Computed values

[r²SCAN] Zr₆RhPd [R3̄]: principal component of the electric field gradient at the palladium site = 3.63 ×10²¹ V/m², Pd quadrupolar asymmetry parameter ηQ = 0.01, unsigned quadrupole coupling constant (QCC) of Pd = 58.0 MHz, highest-frequency Pd NQR line = 17.4 MHz
[r²SCAN] CaRhIrGa₂ [I4̄m2], 193Ir Mössbauer spectrum: Ir isomer shift δ (vs. Ir metal) = -0.17 mm/s
[r²SCAN] LaTi2Al20 [Fd-3m]: La 5d orbital occupancy per atom = 2.7, occupied La 5d band center relative to the Fermi level = -3.11 eV, La 4f orbital occupancy per atom = 0.3, occupied La 4f band center relative to the Fermi level = -0.93 eV, Ti 3d orbital occupancy per atom = 3.4, occupied Ti 3d band center relative to the Fermi level = -2.03 eV
[r2SCAN+rVV10 shifted to the HSE06 gap] AsN4S4F5 [P21/m]: computed onset–gap separation (E_onset − E_gap) = 0.46 eV, photon energy hν at the 10 per micron onset of direct absorption = 2.67 eV, coefficient of direct absorption for 589 nm light = 0.00 per μm, limiting efficiency of a 0.5-micrometre-thick solar cell based on the direct absorption spectrum = 7.9 %